compound, symmetry, functional, remark, mixing energy relative to SnSiGe₂ and SnSiC₂ in the R3m structure [meV atom⁻¹]
SnSiGeC, #160, PBEsol, doubtful: it includes the strain energy of another functional's geometry, 136.0